{"compound": "a-InGaZnO₄ (low density, 5.53 g/cc)", "system": "hydroxyl's O at an O vacancy holding two H (charge +2)", "method": "LAK on r²SCAN geometries", "remark": "such values missed their lab check; a learned potential made the glass; some sites include a lasting rearrangement of the glass", "mean absolute ¹⁷O NQCC (C_Q) of 8 oxygen sites [MHz]": 5.92, "lower end of the range of ¹⁷O C_Q magnitudes across 8 sites [MHz]": 4.34, "maximum magnitude of the ¹⁷O quadrupolar coupling constant C_Q over 8 sites [MHz]": 7.04, "1σ spread in the magnitude of C_Q(¹⁷O) across 8 sites [MHz]": 0.94}